Calculated properties

CaTiF$_6$ [Fm$\bar{3}$m], holes in the valence band by HSE06 + SOC (remark: The holes are so heavy that they may hop rather than move in bands, which the calculation assumes) → Seebeck coefficient at 300 K (doping 1e+18 per cm³) 836 μV/K, Seebeck coefficient at 300 K (doping 1e+19 per cm³) 638 μV/K, Seebeck coefficient at 300 K (doping 1e+20 per cm³) 440 μV/K, Seebeck coefficient at 300 K (doping 1e+21 per cm³) 241 μV/K
BaGa$_2$Se$_4$ [I422], at 600 kelvin by r2SCAN+rVV10 → median speed (heat carriers along the best direction) 1.7 km/s, median lifetime (heat carriers along the best direction) 4.7 ps
mitrofanovite Pt$_3$Te$_4$, at 600 kelvin by r2SCAN+rVV10 → frequency below which heat is carried (50%) 49 cm-1, frequency below which heat is carried (90%) 87 cm-1
orthorhombic WB by r2SCAN → highest phonon energy 89 meV